First-principles data

[PBEsol] Ag1 Ga1 Pd2 in I4/mmm: lowest optical phonon at the zone centre (negative if imaginary) = 123.1 cm⁻¹
[r2SCAN] Sc2CSb in P63/mmc: lowest optical phonon at the zone centre (negative if imaginary) = 60.91 cm⁻¹
[PBEsol] Pb6 Se7 Sn1 in R-3m: lowest optical phonon at the zone centre (negative if imaginary) = 25.89 cm⁻¹
[PBEsol] Ba2 La1 O6 Ta1 in R-3: lowest optical phonon at the zone centre (negative if imaginary) = 31.58 cm⁻¹
[LDA] In1 Pt1 Zn1 in F-43m: lowest optical phonon at the zone centre (negative if imaginary) = 140.7 cm⁻¹
[SevenNet-0 (machine-learned potential)] Co1 Ni1 P1 in P4/nmm: lowest optical phonon at the zone centre (negative if imaginary) = 60.97 cm⁻¹
[r2SCAN+D3(BJ)] Br1 I1 Sr1 in P4/nmm: lowest optical phonon at the zone centre (negative if imaginary) = 39.00 cm⁻¹, mean electronic relative permittivity = 3.807, long-wavelength refractive index (mean over directions) = 1.951, birefringence (extraordinary less ordinary index) = 0.008
[SevenNet-0 (machine-learned potential)] Be2ZnCdSe4 in Pc: lowest optical phonon at the zone centre (negative if imaginary) = 51.58 cm⁻¹